First-principles data

polar orthorhombic HfO2 (space group 29) with a cation-site Sn fraction of 6.25%, (001) film at +2% biaxial strain, one quasi-random Hf30Sn2O64 cell, uniform polarization reversal with oxygen crossing the cation planes, through Pbcm by r2SCAN+rVV10 => mean travel of the anions relative to the cations 0.753 Å, effective charge of an anion over its travel -2.10 e
polar Pca2₁ HfO2 containing Tb on 6.25% of cation sites together with compensating O-site vacancies on 1.56% of O sites, stress-free, one quasi-random Hf30Tb2O63 cell, uniform polarization reversal through the tetragonal structure by r2SCAN+rVV10 (remark: the tetragonal structure is distorted) => mean travel of the anions relative to the cations 0.537 Å, effective charge of an anion over its travel -1.95 e
orthorhombic (oIII, Pca2_1) ZrO2 with 3.12% of its oxygen sites left vacant without charge compensation, (001) film at -2% biaxial strain, Zr32O62 cell, uniform polarization reversal with oxygen crossing the cation planes, through Pbcm by r2SCAN+rVV10 => mean travel of the anions relative to the cations 0.686 Å, effective charge of an anion over its travel -1.96 e
Al,Ta-codoped polar orthorhombic Hf0.5Zr0.5O2 (Pca2₁) with 6.25% Al and 6.25% Ta on the cation sites, (001) film at 0% biaxial strain, one quasi-random Hf14Zr14Al2Ta2O64 cell, uniform polarization reversal with oxygen crossing the cation planes, through Pbcm by r2SCAN+rVV10 => mean travel of the anions relative to the cations 0.756 Å, effective charge of an anion over its travel -2.03 e
w-AlN with 12.5% of the cation sites occupied by Mg and 12.5% by Zr (dopants in every other c-plane only), stress-free, Al36Mg6Zr6N48 cell, uniform polarization reversal through the layered hexagonal structure by r2SCAN+rVV10 => mean travel of the anions relative to the cations 1.166 Å, effective charge of an anion over its travel -2.95 e
(Be, Hf)-codoped w-GaN with Be on 16.7% and Hf on 16.7% of cation sites, stress-free, one quasi-random Ga32Be8Hf8N48 cell, uniform polarization reversal through the layered hexagonal structure by r2SCAN+rVV10 => mean travel of the anions relative to the cations 1.187 Å, effective charge of an anion over its travel -2.96 e
orthorhombic Pca2₁ ZrO2, (011) film at +1% biaxial strain, uniform polarization reversal with the polar and spacer layers swapping roles by r2SCAN+rVV10 => mean travel of the anions relative to the cations 0.558 Å, effective charge of an anion over its travel -1.96 e
Y,Mo-codoped polar orthorhombic ZrO2 (Pca2₁) with 6.25% Y and 3.12% Mo on the cation sites, stress-free, one quasi-random Zr29Y2MoO64 cell, uniform polarization reversal with the polar and spacer layers swapping roles by r2SCAN+rVV10 => mean travel of the anions relative to the cations 0.569 Å, effective charge of an anion over its travel -1.98 e
Y,Ta-codoped polar orthorhombic HfO2 (Pca2₁) with 6.25% Y and 6.25% Ta on the cation sites, (001) film at -2% biaxial strain, one quasi-random Hf28Y2Ta2O64 cell, uniform polarization reversal with the polar and spacer layers swapping roles by r2SCAN+rVV10 => mean travel of the anions relative to the cations 0.597 Å, effective charge of an anion over its travel -2.02 e
polar orthorhombic (Pca21) ZrO2 with Sr on 3.12% of the cation sites and Nb on 6.25% of the cation sites, stress-free, one quasi-random Zr29Nb2SrO64 cell, uniform polarization reversal with oxygen crossing the cation planes, through Pbcm by r2SCAN+rVV10 => mean travel of the anions relative to the cations 0.697 Å, effective charge of an anion over its travel -2.02 e
wurtzite-type Al0.75Sc0.25N containing Si at 6.25% of cation sites and charge-balancing cation vacancies at 2.08% of cation sites, (0001) film at -1% biaxial strain, one quasi-random Al32Sc12Si3N48 cell, uniform polarization reversal through the layered hexagonal structure by r2SCAN+rVV10 => mean travel of the anions relative to the cations 1.130 Å, effective charge of an anion over its travel -2.98 e
polar orthorhombic (Pca21) Hf0.5Zr0.5O2 with Mg on 6.25% of the cation sites and Ta on 12.5% of the cation sites, stress-free, one quasi-random Hf13Zr13Ta4Mg2O64 cell, uniform polarization reversal with the polar and spacer layers swapping roles by r2SCAN+rVV10 => mean travel of the anions relative to the cations 0.551 Å, effective charge of an anion over its travel -1.97 e